ωB97M-V/SMD//B3LYP-D4 with no outer waters run on Ce(C₂H₄NO₂)(H₂O)₆²⁺ (aq), dodecahedral, doublet, ligand bound by 1 O on N and 1 carbonyl O, protonated at amide N; ligand, in any protonation state: acetohydroxamate finished: Wiberg bond order from Ce to the ligand's O on N = 0.55, Wiberg bond order from Ce to the ligand's carbonyl O = 0.43, lowest Wiberg bond order from Ce to water = 0.27, highest Wiberg bond order from Ce to water = 0.30